DD-r2SCAN predicts that Zr on Ga's site in zinc-blende GaAs in F-43m (net spin 0 μB at charge +1 and 1 μB at charge 0) (remark: such values missed their lab check) has a vertical optical emission energy, conduction band to defect, charge +1 before capture of 0.22 eV, a vertical absorption energy for exciting an electron from the defect at charge 0 to the conduction band of 0.39 eV, a vertical PL energy, valence band hole captured by the defect at q = 0 of 0.96 eV and an optical ionization energy (vertical) for hole detrapping from charge +1 of 1.13 eV.
rev-vdW-DF2 gives the reaction AlH2(N(CH3)2)* → AlH2* + N(CH3)2* on Al-terminated NiAl(100) (remark: this method missed its lab check) a reaction barrier measured from the adsorbed reactant of 0.88 eV and an apparent activation energy relative to the gas-phase reactant of -2.21 eV.
HSE06 hybrid DFT predicts that the Li_{Mg}–Ga_{Mg} pair in magnesium monoxide in Fm-3m (charge +1, spin 1/2, about Cs symmetry, nucleus: Li with 6 O at 1.96 to 2.31 Å, part of the defect, 2.31 Å from the atom with the most spin) (remark: HSE06, which gave the structure, may spread the hole too far) has a smallest-magnitude principal component of the ⁷Li HFC tensor of -1.69 MHz, an intermediate-magnitude principal value of the ⁷Li hyperfine tensor of -7.45 MHz and a ⁷Li principal hyperfine coupling constant of largest magnitude of -7.47 MHz.
PW6B95-D3(BJ)//ωB97X-D3(BJ) predicts that the gas-phase protolysis TaH3Cp2 + CH3SH → TaH2(CH3S)Cp2 + H2 (remark: the same calculation in ωB97M-V missed its lab check on transition metals' reaction enthalpies) has a 298 K reaction enthalpy of -53.8 kJ mol⁻¹.